compound, case, functional, remark, atoms-in-molecules (AIM) charge on N in the ground state [e], "final-state Bader charge of N, including the core-hole charge [e]"
β-Si3N4(0001) with 6.0 NH2 and 6.0 NH per nm², "surface N atom (bonded to 2 H and Si, and to Hf of the adsorbate; 0.1 Å above the adsorbate-free surface's top heavy atom) beside the adsorbed product of the step Hf-N-H* + AlMe3 → Hf-N-AlMe2* + CH4 (earlier: HfCl4 binds at N-H and loses Cl as HCl, then NH3 replaces the grafted group's Cl with NH2, releasing HCl (three times)), coverage 0.67 per nm²", r2SCAN on r2SCAN+rVV10 geometries, the product may have lower forms, -1.58, -1.43